First-principles data

Nb-Ni compound NbNi2 (space group P63/mmc), (10-10) slab, 4.1 Å thin film
functional: DFT-PBEsol
theoretical band gap: 0.00 eV

ε-cobalt monosilicide, substitutional rhodium impurity at the silicon site (Rh_Si), 1/16 substitution
functional: DFT (r2SCAN)
cell length a: 4.410 Å
average nearest-neighbor distance at the 13-coordinate dopant site: 2.564 Å
per-atom volume change ΔV/V0: 1.817 %